| crystal | space group | functional | result |
|---|---|---|---|
| orthorhombic LiCdNbO₄ | Cmcm | r2SCAN | field gradient Vzz (Li) -0.195 ×10²¹ V/m²; field gradient's asymmetry (Li) 0.12; quadrupole coupling size (Li) 0.189 MHz; highest NQR line (Li) 0.095 MHz; field gradient Vzz (Cd) -3.77 ×10²¹ V/m²; field gradient's asymmetry (Cd) 0.91 |
| orthorhombic BaCu₄Si₂ | Cmmm | r2SCAN | field gradient Vzz (Ba) -5.48 ×10²¹ V/m²; field gradient's asymmetry (Ba) 0.28; quadrupole coupling size (Ba) 31.3 MHz; highest NQR line (Ba) 15.8 MHz; field gradient Vzz (Si) 2.52 ×10²¹ V/m²; field gradient's asymmetry (Si) 0.46 |
| tetragonal RhZn₂In | I4/mmm | r2SCAN | field gradient Vzz (In) 14.6 ×10²¹ V/m²; field gradient's asymmetry (In) 0.00; quadrupole coupling size (In) 272 MHz; highest NQR line (In) 45.3 MHz |
| Sr2NiAs3 | Fmmm | r2SCAN | field gradient Vzz (Ni) 4.41 ×10²¹ V/m²; field gradient's asymmetry (Ni) 0.42; quadrupole coupling size (Ni) 17.3 MHz; highest NQR line (Ni) 8.89 MHz |